DFT results

MACE-MPA-0 (machine-learned potential) run on hexagonal Pd6Cu2Ge (palladium copper germanide) [No. 189] finished: lowest zone-center optical phonon frequency (negative if imaginary) = 70.80 1/cm
GGA-PBEsol run on rhombohedral In1 S1 Se1 Zr1 [No. 160] finished: lowest zone-center optical phonon frequency (negative if imaginary) = 22.93 1/cm
SevenNet-l3i5 (machine-learned potential) run on orthorhombic Ru6Al5P (ruthenium aluminum phosphide) [No. 71] finished: lowest zone-center optical phonon frequency (negative if imaginary) = 66.25 1/cm
MACE-MPA-0 (machine-learned potential) run on rhombohedral Ba2 I1 P1 [No. 166] finished: lowest zone-center optical phonon frequency (negative if imaginary) = 52.64 1/cm
GGA-PBEsol run on orthorhombic La-Cu-Sn compound La2CuSn6 [No. 38] finished: lowest zone-center optical phonon frequency (negative if imaginary) = 38.28 1/cm
MACE-MPA-0 (machine-learned potential) run on hexagonal Sr-Zn-Bi compound Sr6ZnBi2 [No. 189] finished: lowest zone-center optical phonon frequency (negative if imaginary) = 37.47 1/cm
MACE-MPA-0+D3(BJ) (machine-learned potential) run on rhombohedral MgHg3ZnTe5 (magnesium mercury zinc telluride) [No. 160] finished: lowest zone-center optical phonon frequency (negative if imaginary) = 17.41 1/cm
GGA-PBEsol run on hexagonal Y-Zr-Cu-Ga compound YZrCu2Ga2 [No. 187] finished: lowest zone-center optical phonon frequency (negative if imaginary) = 77.40 1/cm
MACE-MPA-0 (machine-learned potential) run on SrBiO2Cl [P21/m] finished: lowest zone-center optical phonon frequency (negative if imaginary) = 60.27 1/cm
LDA run on Cs2PdS2 [Immm] finished: lowest zone-center optical phonon frequency (negative if imaginary) = 51.33 1/cm
MACE-MPA-0 (machine-learned potential) run on Rh3GeBi2 [Cmc21] finished: lowest zone-center optical phonon frequency (negative if imaginary) = 51.82 1/cm
SevenNet-0 (machine-learned potential) run on MgHf2C [R-3m] finished: lowest zone-center optical phonon frequency (negative if imaginary) = 83.99 1/cm
GGA-PBEsol run on tetragonal CaCu2As2 (calcium copper arsenide) [No. 129] finished: lowest zone-center optical phonon frequency (negative if imaginary) = 55.51 1/cm
PET-MAD-S 1.6 (machine-learned potential) run on tetragonal CdSn4Se5 (cadmium tin selenide) [No. 87] finished: lowest zone-center optical phonon frequency (negative if imaginary) = -44.21 1/cm
SevenNet-0 (machine-learned potential) run on monoclinic BaAgF6 (barium silver fluoride) [No. 12] (remark: doubtful) finished: lowest zone-center optical phonon frequency (negative if imaginary) = 42.82 1/cm
GGA-PBEsol run on monoclinic La-Ru-Zn compound La4RuZn2 [No. 12] finished: lowest zone-center optical phonon frequency (negative if imaginary) = 53.91 1/cm
GGA-PBEsol run on monoclinic Pd-Au-Ag compound Pd2Au8Ag [No. 12] finished: lowest zone-center optical phonon frequency (negative if imaginary) = 65.18 1/cm
GGA-PBEsol run on orthorhombic Ni2SnSb (nickel tin antimonide) [No. 57] finished: lowest zone-center optical phonon frequency (negative if imaginary) = 73.09 1/cm
EAM (force field) run on rhombohedral Mg-Pt-Pd-Au compound Mg4Pt2PdAu [No. 166] finished: lowest zone-center optical phonon frequency (negative if imaginary) = 65.55 1/cm
GGA-PBEsol run on trigonal Mo2PtC (molybdenum platinum carbide) [No. 164] finished: lowest zone-center optical phonon frequency (negative if imaginary) = 92.45 1/cm
MACE-MPA-0 (machine-learned potential) run on Zr8N2O [C2/m] finished: lowest zone-center optical phonon frequency (negative if imaginary) = 52.10 1/cm
GGA-PBEsol run on Ca2AgAuAs2 [P-6m2] finished: lowest zone-center optical phonon frequency (negative if imaginary) = -41.54 1/cm
GGA-PBEsol run on tetragonal SrRhGe3 (strontium rhodium germanide) [No. 107] finished: lowest zone-center optical phonon frequency (negative if imaginary) = 104.5 1/cm
PET-OMat-S (machine-learned potential) run on trigonal TaVN (tantalum vanadium nitride) [No. 156] finished: lowest zone-center optical phonon frequency (negative if imaginary) = 127.5 1/cm
PET-OMat-S (machine-learned potential) run on rhombohedral NiGaO3 (nickel gallium oxide) [No. 148] finished: lowest zone-center optical phonon frequency (negative if imaginary) = 154.7 1/cm
GGA-PBEsol run on hexagonal Ti-Ta-Zn compound Ti2TaZn6 [No. 191] finished: lowest zone-center optical phonon frequency (negative if imaginary) = 96.88 1/cm
PET-OMat-S (machine-learned potential) run on tetragonal Ti-W-Ir compound Ti3WIr2 [No. 123] finished: lowest zone-center optical phonon frequency (negative if imaginary) = 88.16 1/cm
GGA-PBEsol run on monoclinic Cl2 Cs1 F1 Hg1 [No. 11] finished: lowest zone-center optical phonon frequency (negative if imaginary) = 25.86 1/cm
MEAM (force field) run on tetragonal Zr-Cu compound Zr8Cu [No. 139] finished: lowest zone-center optical phonon frequency (negative if imaginary) = 87.97 1/cm
PET-OMat-S (machine-learned potential) run on rhombohedral Ti-Cr compound Ti7Cr6 [No. 166] finished: lowest zone-center optical phonon frequency (negative if imaginary) = 81.36 1/cm
PET-OMat-S (machine-learned potential) run on trigonal Cu2FeAlO4 (copper iron aluminum oxide) [No. 164] finished: lowest zone-center optical phonon frequency (negative if imaginary) = 60.49 1/cm
MACE-MPA-0 (machine-learned potential) run on tetragonal Ta-Cr compound Ta8Cr [No. 139] finished: lowest zone-center optical phonon frequency (negative if imaginary) = 71.18 1/cm